{"formula": "Rb2LiScH6", "sg": "Fm-3m", "xc": "DFT (LDA)", "remark": "doubtful: it includes the strain energy of another functional's geometry", "energy of formation [eV per atom]": -0.40}
{"formula": "Pd6Si", "sg": "P4/mmm", "case": "at 4 GPa", "xc": "DFT-PBEsol", "density of states within about 0.2 eV of the Fermi level [states/eV per atom]": 0.603}
{"formula": "Ca2H3Br", "sg": "P-3m1", "xc": "DSH", "calculated smallest direct gap [eV]": 3.466}
{"formula": "Ba2SnO2S2", "sg": "P21/m", "xc": "MACE-MPA-0 (machine-learned potential)", "shear modulus (Hill average) [GPa]": 13.98, "Young's modulus (Hill average) [GPa]": 37.03, "Poisson's ratio (Hill average)": 0.325, "longitudinal speed of sound in a polycrystal [km/s]": 3.377, "transverse speed of sound in a polycrystal [km/s]": 1.721, "elastic Debye temperature [K]": 197.4}